1. MgIn2 (I4/mmm, No. 139), neutral Mg antisite on the In site (Mg_In), 27-atom simulation cell: LDA density of states within about 0.4 eV of the Fermi level 0.424 states/eV per atom
2. YLuSc2In2O (Cmcm): vdW-DF-C09 density of states within about 0.4 eV of the Fermi level 0.562 states/eV per atom
3. ZrNb5N6 (R32): vdW-DF3-opt1 density of states within about 0.4 eV of the Fermi level 0.299 states/eV per atom
4. Fe4NiIn2 (C2/m, No. 12): SOGGA11 density of states within about 0.4 eV of the Fermi level 0.671 states/eV per atom, spin polarisation near the Fermi level -8.11 %, largest spin moment on one atom 2.312 μB
5. NiSbAs (Pmn21, No. 31), neutral N at an interstitial site (N_i), 24-atom simulation cell: r2SCAN density of states within about 0.4 eV of the Fermi level 0.382 states/eV per atom
6. Ni6SnSe2 (Cm, No. 8), Sn-site Bi (Bi_Sn), site fraction 1/4: r2SCAN density of states within about 0.4 eV of the Fermi level 0.721 states/eV per atom
7. Fe2RhAu (P4/mmm, No. 123), neutral Fe antisite on the Rh site (Fe_Rh), 32-atom simulation cell: TM density of states within about 0.4 eV of the Fermi level 0.773 states/eV per atom, spin polarisation near the Fermi level -42.85 %, net spin moment of the cell 55.39 μB, largest spin moment on one atom 2.936 μB
8. Sr2NiGe (R3m, No. 160): optPBE-vdW density of states within about 0.4 eV of the Fermi level 0.858 states/eV per atom
9. CaPt2ZnSi (P4/nmm, No. 129), neutral missing Zn atom (v_Zn), 30-atom simulation cell: PBEsol density of states within about 0.4 eV of the Fermi level 0.449 states/eV per atom
10. Si6CGe5 (Pm, No. 6): rev-vdW-DF2 density of states within about 0.4 eV of the Fermi level 0.087 states/eV per atom
11. Ru2PdNiGe4 (Pm, No. 6): GAM density of states within about 0.4 eV of the Fermi level 0.401 states/eV per atom
12. YIrSn (Pnma, No. 62): HSE06 density of states within about 0.4 eV of the Fermi level 0.400 states/eV per atom
13. ordered ScSe0.5S0.5 (P63/mmc, No. 194), neutral missing Se atom (v_Se), 32-atom simulation cell: PBEsol (remark: doubtful: the average over energy may be far from the value at the Fermi level itself, and can even change the other way) density of states within about 0.4 eV of the Fermi level 0.424 states/eV per atom
14. La2Pt3ZnSn4 (P-4m2, No. 115): SCAN density of states within about 0.4 eV of the Fermi level 0.375 states/eV per atom
15. RuPtNiAl3 (P4mm, No. 99), neutral Ni antisite on the Pt site (Ni_Pt), 24-atom simulation cell: PBEsol density of states within about 0.4 eV of the Fermi level 0.343 states/eV per atom
16. IrRh (R-3m, No. 166), neutral missing Rh atom (v_Rh), 32-atom simulation cell: LDA density of states within about 0.4 eV of the Fermi level 1.197 states/eV per atom